First-principles data

W₃TaSSe₇ (Pm, no. 6), neutral selenium vacancy defect (Vac_Se) (site 1 of 7), 24 atoms per supercell | DFT-r2SCAN | density of states within about 0.4 eV of the Fermi level: 0.314 states/eV per atom
Pd₆Ca₂As₃ (P6̄2m, no. 189) | rev-vdW-DF2 | density of states within about 0.4 eV of the Fermi level: 0.359 states/eV per atom